Simulation summary

* As₃Ga₅S₃ in Pmm2, orthorhombic, As_S, site 2h at 0.5 0.34 0.27: r2SCAN with HSE06 band edges (remark: further charges may be stable) unpaired electrons (charge 0) 1, unpaired electrons (charge -1) 0.00
* As₂Ga₂Sr in P2/m, monoclinic, O_As, site 2n at 0.26 0.5 0.53: r2SCAN with HSE06 band edges (remark: further charges may be stable) unpaired electrons (charge +1) 0.00, unpaired electrons (charge 0) 1, unpaired electrons (charge -1) 0.00, unpaired electrons (charge -3) 0.00
* CdZnS2 in Pna21, S on Cd's site: r2SCAN with HSE06 band edges unpaired electrons (charge +2) 0.00, unpaired electrons (charge +1) 1, unpaired electrons (charge 0) 0.00, unpaired electrons (charge -1) 1, unpaired electrons (charge -2) 0.00
* sperrylite (As₂Pt), V_As: r2SCAN with HSE06 band edges (remark: further charges may be stable) unpaired electrons (charge 0) 1, unpaired electrons (charge -1) 0.00
* O₅V₂ in Cmcm, orthorhombic, Ti_V: r2SCAN+rVV10 with HSE06 band edges unpaired electrons (charge +3) 0.00, unpaired electrons (charge +2) 1, unpaired electrons (charge +1) 0.00, unpaired electrons (charge -1) 0.00
* ordered Cd₀.₅Zn₀.₅Se in P4̄m2, tetragonal, V_Cd: r2SCAN+rVV10 with HSE06 band edges (remark: further charges may be stable) unpaired electrons (charge +2) 0.00, unpaired electrons (charge -1) 1, unpaired electrons (charge -2) 0.00
* Mg4TiN4 in P-1, Cr on Mg's site, site 2i at 0.25 0.74 0.5: r2SCAN with HSE06 band edges unpaired electrons (charge +3) 1, unpaired electrons (charge +2) 2, unpaired electrons (charge +1) 3, unpaired electrons (charge 0) 4
* RuAsTe in P21/c, Sb on Te's site: r2SCAN with HSE06 band edges unpaired electrons (charge 0) 1, unpaired electrons (charge -1) 0.00
* NaS2 in I-42d, interstitial H: r2SCAN with HSE06 band edges unpaired electrons (charge +1) 0.00, unpaired electrons (charge 0) 1, unpaired electrons (charge -1) 0.00
* Ag2ZnIn2S5 in Cm, Zn vacancy: r2SCAN with HSE06 band edges (remark: further charges may be stable) unpaired electrons (charge -1) 1, unpaired electrons (charge -2) 0.00
* O₁₂Sc₆Te in R3̄, rhombohedral, V_Te: r2SCAN with HSE06 band edges (remark: further charges may be stable) unpaired electrons (charge +4) 0.00, unpaired electrons (charge +3) 1, unpaired electrons (charge +2) 0.00, unpaired electrons (charge +1) 1, unpaired electrons (charge 0) 0.00, unpaired electrons (charge -1) 1
* Ga₂O₄Sr in P2₁/c, monoclinic, Oᵢ: r2SCAN with HSE06 band edges unpaired electrons (charge +1) 1, unpaired electrons (charge 0) 0.00, unpaired electrons (charge -1) 1, unpaired electrons (charge -2) 0.00